According to r²SCAN+rVV10, the (101) surface of In2BiAs in I-42d has a specific surface energy of 0.64 J/m2. At the DFT-r2SCAN level, the (001) face of Ta₂Al₃ in C2/m shows a specific surface energy of 1.87 J/m2. At the DFT-r2SCAN level, the (111) surface of V6IrSi in Pm-3 shows a specific surface energy of 2.92 J/m2. At the DFT-r2SCAN level, the (110) surface of Rh3Sn7 in Im-3m shows a specific surface energy of 0.74 J/m2. According to DFT-r2SCAN, the (0001) face of Y₅Si₃ in P6₃/mcm (same facet, different termination) has a specific surface energy of 1.22 J/m2. At the r²SCAN+rVV10 level, the (100) face of ZnBe₃Te₄ in P-43m shows a specific surface energy of 0.76 J/m2. At the DFT-r2SCAN level, the (100) surface of NaPd3B in Pm-3m shows a specific surface energy of 1.30 J/m2. At the r²SCAN+rVV10 level, the (201) face of Ta₄Pd₃Te₁₆ in C2/m shows a specific surface energy of 0.20 J/m2. At the DFT-r2SCAN level, the (01-18) face of GeSb₃Se₆ in R3 shows a specific surface energy of 0.11 J/m2. According to r²SCAN+rVV10, the (110) face of Ga₂MoO₆ in P4₂/mnm has a specific surface energy of 0.81 J/m2. At the r²SCAN+rVV10 level, the (101) face of GdRhTe in Pnma shows a specific surface energy of 0.90 J/m2. At the DFT-r2SCAN level, the (111) face of Y₄GaGe₃ in Pmm2 shows a specific surface energy of 1.08 J/m2. According to DFT-r2SCAN, the (001) face of ErB₂C₂ in P4/mbm has a specific surface energy of 1.81 J/m2. According to DFT-r2SCAN, the (101) face of Ag₈Zn₄MnSc₃F₂₈ in Pm has a specific surface energy of 0.45 J/m2. At the DFT-r2SCAN level, the (301) face of Pt₈Cd in I4/mmm shows a specific surface energy of 1.55 J/m2. According to DFT-r2SCAN, the (201) face of Ti₆AuSb in Pm-3 has a specific surface energy of 1.92 J/m2.